{"formula": "amorphous In-Ga-Zn oxide (In:Ga:Zn = 3:2:1)", "case": "O atom (bonded to 1 In, 1 Ga and 1 Zn; 3.06 Å from the defect) at an O vacancy (charge +2; the missing O was bonded to 1 In, 1 Ga and 1 Zn; nearest metals In at 2.2 Å, Ga at 2.5 Å, Zn at 2.7 Å, Zn at 2.7 Å and In at 3.5 Å)", "xc": "r2SCAN", "remark": "not checked against measurements; a learned potential made the glass; without the cell's charged background, about 0.2 eV higher per unit of positive charge; with the core hole its sign may differ", "initial-state chemical shift of the O 1s binding energy from its mean in the defect-free film [eV]": -0.44, "initial-state oxygen 1s core-electron binding energy minus that of the same atom without the defect [eV]": 0.14}
{"formula": "the third intermediate in the aqueous cleavage of the Si-N bond of SiF3-NHSiF3 (a cluster model of silicon nitride) by acid hydrolysis with H3O⁺", "case": "3 further explicit waters, etchant at 1 mol/L, associative path; at this point: adduct", "xc": "ωB97M-V/SMD//B3LYP-D4", "Si(central)–N(leaving) Wiberg index": 0.37, "IAO charge on the central Si atom [e]": 2.04, "partial charge on the leaving nitrogen from intrinsic atomic orbital analysis [e]": -1.00, "WBI of the newly formed Si–O bond": 0.70}
{"formula": "orthorhombic diantimony triselenide", "case": "Si in an interstitial position", "xc": "r2SCAN+rVV10", "nearest-neighbor Si-Se distance (charge state +4) [Å]": 2.23, "nearest-neighbor Si-Se distance (charge state +2) [Å]": 2.27, "nearest-neighbor Si-Se distance (charge state 0) [Å]": 2.31}
{"formula": "rock salt lead monoselenide", "case": "Be-for-Pb substitution", "xc": "DD-RSH-CAM", "remark": "this method missed its lab check", "only stable charge state q [e]": 0.00}
{"formula": "reaction CH3* → CH2* + H* on Si-terminated CoSi2(111) precovered with 5.4 CH3 per nm²", "case": "1.12 nm² surface supercell", "xc": "rev-vdW-DF2", "remark": "the surface itself rearranges; counts from the reactant's rearranged layer", "length of the breaking C-H bond in the transition state [Å]": 1.74, "rigid-slab imaginary frequency at the first-order saddle point, given as a positive number [1/cm]": 680, "transition-state net Bader charge of the adsorbate [e]": -0.90, "ZPVE correction to the forward barrier height [eV]": -0.14}
{"formula": "cluster of 4 Sb atoms on adsorbate-free Si(100) in the p(2×2) buckled-dimer reconstruction", "case": "unreacted adsorbed state", "xc": "r2SCAN+rVV10", "remark": "this method missed its lab check", "ΔE(upright or heaped − flat-lying) [eV]": 0.75}
{"formula": "non-crystalline Ga-Zn oxide of metal composition Ga:Zn = 1:2", "case": "O atom (bonded to 2 Ga and 1 Zn; 3.90 Å from the defect) at an O vacancy holding one H (charge -1; as H on metal; the missing O was bonded to 1 Ga and 2 Zn; nearest metals Zn at 1.3 Å, Zn at 2.0 Å, Ga at 2.7 Å, Ga at 3.2 Å and Ga at 3.4 Å)", "xc": "LAK on r2SCAN geometries", "remark": "such values missed their lab check; a learned potential made the glass; metals trap two of the electrons, and in HSE06 such forms are almost never as stable as charge +1", "oxygen-17 quadrupolar coupling C_Q [MHz]": 4.69}
{"formula": "Ge–Ge oxidation in GeH(OH)2–GeH3 (Ge cluster model) by ClO⁻(aq)", "case": "explicit solvation by 3 extra waters, 1 molar etchant, oxidation in more than one elementary step", "xc": "PBE0-D3(BJ)/SMD//B3LYP-D4", "remark": "this method missed its lab check; no saddle was found, so a constrained structure stands in for it; in ωB97M-V/SMD it lies below a neighboring minimum, so is no barrier from that side", "Gibbs energy of activation Δ‡G for TS1 measured from the isolated reactants (formation of the Ge-O bond, 25 °C) [kJ/mol]": 35.6}
{"formula": "SiH3CH3 adsorbed on Si-terminated IrSi(011) (axes b < a < c) precovered with 2.5 CH2CHCH2 per nm²", "case": "1.57 nm² cell", "xc": "RPBE//rev-vdW-DF2", "remark": "the same calculation in rev-vdW-DF2 missed its lab check on clean surfaces", "adsorption energy (negative values indicate binding) [eV]": 0.18}
{"formula": "La-doped monoclinic HfO2 (P21/c) with La on 6.25% of cation sites and charge-compensating vacancies on 1.56% of O sites", "case": "film constrained in plane to the (111) net of the polar phase, biaxially strained by +3%, own lowest-energy orientation, alloy modeled by one Hf30La2O63 SQS", "xc": "r2SCAN+rVV10", "remark": "not checked against measurements", "theoretical band gap (counting any defect levels) [eV]": 4.1}
{"formula": "non-crystalline In-Ga oxide of metal composition In:Ga = 1:2", "case": "O atom (bonded to 3 Ga at 1.85 to 1.99 Å), undefected host, quenched structure no. 3", "xc": "LAK on r2SCAN geometries", "remark": "such values missed their lab check; a learned potential made the glass", "oxygen-17 quadrupolar coupling C_Q [MHz]": 4.20}
{"formula": "amorphous oxide with a metal composition of In:Ga:Zn = 2:3:1", "case": "O atom (bonded to 1 In and 2 Ga at 1.84 to 2.07 Å), undefected host, quenched structure no. 6", "xc": "LAK on r2SCAN geometries", "remark": "such values missed their lab check; a learned potential made the glass", "oxygen-17 quadrupolar coupling C_Q [MHz]": 5.06}
{"formula": "non-crystalline Ga-Zn oxide of metal composition Ga:Zn = 5:1", "case": "O atom (bonded to 2 Ga and 1 Zn; 2.70 Å from the defect) at interstitial H (charge +1; as a hydroxyl; nearest metals Ga at 2.3 Å, Ga at 2.8 Å, Ga at 2.9 Å, Zn at 2.9 Å and Ga at 3.1 Å)", "xc": "r2SCAN", "remark": "such values missed their lab check; a learned potential made the glass", "oxygen-17 quadrupolar coupling C_Q [MHz]": 5.63, "quadrupolar asymmetry": 0.53}
{"formula": "the reaction HCOOH* → COOH* + H* on Ir(111) precovered with 1.9 (EtCp) per nm²", "case": "1.61 nm² cell", "xc": "harmonic transition-state theory on r2SCAN+rVV10//rev-vdW-DF2", "remark": "the same calculation in rev-vdW-DF2 missed its lab check on clean surfaces' barriers; any barrier to entering the layer is left out", "log10(reaction probability per collision from the gas) at 300 °C, site blocking by the layer ignored": -1.8}
{"formula": "wurtzite GaN with Zn on 16.7% of the cation sites and Zr on 16.7% of the cation sites", "case": "(0001) film at 0% biaxial strain, one quasi-random Ga32Zn8Zr8N48 cell, lowest unconstrained path found for polarization reversal in 48 formula units", "xc": "PBEsol", "remark": "not checked against measurements", "polarisation switching barrier [meV per formula unit]": 83.6}
{"formula": "BP:Si (F-43m, [Si] = 1.3×10²¹ cm⁻³, 3.12% of the P sublattice)", "case": "periodic charge-neutral doping, pristine r2SCAN lattice constants, SOC not included", "xc": "HSE06 on r2SCAN geometries", "remark": "this method missed its lab check", "theoretical change in the gap between the host-like VBM and CBM on doping [eV]": -0.132}